First-principles data

crystal	symmetry	case	functional	ε_⊥ (normal to the (0001) plane) [%]
ordered Cd0.5Hg0.5S	R3m	+1.2% biaxial strain in the (0001) plane	r2SCAN meta-GGA	-1.143
ordered In0.25Ga0.75Te0.5Se0.5	P3m1	-0.8% biaxial strain in the (0001) plane	PBE+D3(BJ)	0.448
δ1-molybdenum mononitride	-	+1.6% biaxial strain in the (0001) plane	r2SCAN meta-GGA	-0.971
Y2ScInN4	R3m	-4.5% biaxial strain in the (0001) plane	DFT (PBE)	2.370